Simulation summary

K3LuCl6 (R-3)
functional: r²SCAN+SOC
SOC-induced valence-band spin splitting: 0.00 meV
valence-band spin-splitting coefficient α: 0.00 eV Å
spin splitting of the conduction band: 0.00 meV
spin-splitting parameter α of the conduction band: 0.00 eV Å